DFT results

Zr10Co5Ir4CuSn2Bi8 (space group P-4) was studied in DFT-r2SCAN, where its density equals 10.51 g/cm³, its energy above competing phases equals 9 meV/atom and its cohesive energy equals 5.16 eV/atom. cubic intermetallic Ti3Co2Cd (space group Fd-3m) was studied in DFT-r2SCAN, where its density equals 6.84 g/cm³, its energy above competing phases equals 252 meV/atom, its cohesive energy equals 4.14 eV/atom and its states at Fermi level equals 0.68 per eV per atom. Within DFT-r2SCAN, rhombohedral magnesium molybdenum oxide Mg3MoO6 (space group R3) is found to have a density of 4.20 g/cm³, an energy above competing phases of 44 meV/atom and a cohesive energy of 5.42 eV/atom. BaRu4P12 (space group Im-3) was studied in DFT-r2SCAN, where its density equals 5.65 g/cm³, its energy above competing phases equals 32 meV/atom, its cohesive energy equals 4.66 eV/atom and its states at Fermi level equals 0.21 per eV per atom. hexagonal intermetallic AgCd3 (space group P6_3/mmc) was studied in DFT-r2SCAN, where its density equals 9.32 g/cm³, its energy above competing phases equals -5 meV/atom, its cohesive energy equals 1.57 eV/atom and its states at Fermi level equals 0.24 per eV per atom. Sc2HfTaCN3 (space group P4mm) was studied in DFT-r2SCAN, where its density equals 9.24 g/cm³, its energy above competing phases equals 36 meV/atom, its cohesive energy equals 7.30 eV/atom and its states at Fermi level equals 0.17 per eV per atom. hexagonal indium sulfide InS (space group P6_3/mmc) was studied in r2SCAN+rVV10, where its density equals 4.61 g/cm³, its energy above competing phases equals 13 meV/atom and its cohesive energy equals 3.55 eV/atom. Measurements on InS (orthorhombic, Pnnm) find a density of 5.2 g/cm³ (298 K). orthorhombic Cs2(NO3)(N3) (space group Pmc2_1) was studied in r2SCAN+rVV10, where its density equals 3.66 g/cm³, its energy above competing phases equals 42 meV/atom and its cohesive energy equals 4.00 eV/atom. TaAu3 (space group I4/mmm) was studied in r2SCAN+rVV10, where its density equals 18.80 g/cm³, its energy above competing phases equals 99 meV/atom, its cohesive energy equals 4.85 eV/atom and its states at Fermi level equals 0.35 per eV per atom. ZrB12 (space group Fm-3m) was studied in DFT-r2SCAN, where its density equals 3.63 g/cm³, its energy above competing phases equals 17 meV/atom, its cohesive energy equals 6.38 eV/atom and its states at Fermi level equals 0.10 per eV per atom. Experimentally, it has a density of 3.63 g/cm³ (cubic, from X-rays). Within r2SCAN+rVV10, orthorhombic BiGeTe3 (space group Cmc2_1) is found to have a density of 6.45 g/cm³, an energy above competing phases of -28 meV/atom and a cohesive energy of 3.01 eV/atom. Within r2SCAN+rVV10, orthorhombic NbO2I (space group Ama2) is found to have a density of 4.96 g/cm³, an energy above competing phases of 57 meV/atom and a cohesive energy of 5.66 eV/atom. Ag3Mg2AuGe2Te8 (space group P-4) was studied in r2SCAN+rVV10, where its density equals 5.77 g/cm³, its energy above competing phases equals 45 meV/atom and its cohesive energy equals 3.09 eV/atom. Pb2LuTaO6 (space group R3) was studied in DFT-r2SCAN, where its density equals 10.03 g/cm³, its energy above competing phases equals 19 meV/atom and its cohesive energy equals 6.09 eV/atom. FeMoO4 (space group P-1) was studied in r2SCAN+U, where its density equals 5.33 g/cm³ and its energy above competing phases equals 6 meV/atom. As measured, FeMoO4 (β (MnMoO4 type, monoclinic), C2/m) has a density of 4.368 g/cm³ (X-ray density). Within DFT-r2SCAN, Y3Rh (space group Pnma) is found to have a density of 5.63 g/cm³, a cohesive energy of 4.97 eV/atom and a states at Fermi level of 0.911 per eV per atom. Within DFT-r2SCAN, CaPt3O6 (space group C2/m) is found to have a density of 8.31 g/cm³, an energy above competing phases of 253 meV/atom and a cohesive energy of 4.61 eV/atom. Within DFT-r2SCAN, chalcopyrite BeCN2 is found to have a density of 3.34 g/cm³ and a cohesive energy of 5.71 eV/atom. orthorhombic thallium gallium oxide TlGaO2 (space group Ima2) was studied in r2SCAN+rVV10, where its density equals 8.21 g/cm³, its energy above competing phases equals -9 meV/atom and its cohesive energy equals 4.34 eV/atom. MgSiF6 (space group R-3) was studied in DFT-r2SCAN, where its density equals 3.08 g/cm³, its energy above competing phases equals -60 meV/atom and its cohesive energy equals 5.07 eV/atom. hexagonal ytterbium gallium nitride YbGa2N2 (space group P6_3/mmc) was studied in DFT-r2SCAN, where its density equals 8.53 g/cm³, its energy above competing phases equals 158 meV/atom and its cohesive energy equals 4.22 eV/atom. Ca2Nb2O7 (space group P21) was studied in DFT-r2SCAN, where its density equals 4.49 g/cm³, its energy above competing phases equals -20 meV/atom and its cohesive energy equals 6.56 eV/atom. Experimentally, it has a density of 4.39 g/cm³. trigonal intermetallic RePt2 (space group P-3m1) was studied in DFT (LDA), where its density equals 21.95 g/cm³, its energy above competing phases equals 89 meV/atom and its states at Fermi level equals 0.93 per eV per atom. hexagonal chromium technetium carbide CrTc2C2 (space group P6_3/mmc) was studied in DFT-PBEsol, where its density equals 9.11 g/cm³, its energy above competing phases equals 31 meV/atom and its states at Fermi level equals 0.42 per eV per atom. Al2SnO5 (space group Cmcm) was studied in DFT-r2SCAN, where its density equals 4.79 g/cm³, its energy above competing phases equals 98 meV/atom and its cohesive energy equals 5.75 eV/atom. Within r2SCAN+D4, trigonal lithium silver telluride Li2Ag4Te3 (space group P-3m1) is found to have a density of 6.37 g/cm³ and an energy above competing phases of 35 meV/atom. Within r2SCAN+U, tetragonal copper magnesium oxide Cu3MgO4 (space group P4_2/m) is found to have a density of 5.74 g/cm³ and an energy above competing phases of 95 meV/atom. Within DFT-r2SCAN, Hf3Se4 (space group P63/m) is found to have a density of 8.30 g/cm³, an energy above competing phases of 43 meV/atom, a cohesive energy of 5.55 eV/atom and a states at Fermi level of 0.20 per eV per atom. Within r2SCAN+rVV10, RbLi2I3 (space group Imm2) is found to have a density of 3.77 g/cm³, an energy above competing phases of 15 meV/atom and a cohesive energy of 2.88 eV/atom. trigonal intermetallic Mn3CoPd2 (space group P-3m1) was studied in DFT-r2SCAN, where its density equals 8.61 g/cm³, its energy above competing phases equals 95 meV/atom, its cohesive energy equals 4.10 eV/atom and its states at Fermi level equals 0.20 per eV per atom. Within DFT-r2SCAN, monoclinic Rh6VO4(PO4)5 (space group C2) is found to have a density of 4.49 g/cm³, an energy above competing phases of 11 meV/atom and a cohesive energy of 5.13 eV/atom. Within DFT-r2SCAN, trigonal SrMnSbO6 (space group P312) is found to have a density of 4.89 g/cm³, an energy above competing phases of 113 meV/atom and a cohesive energy of 4.71 eV/atom.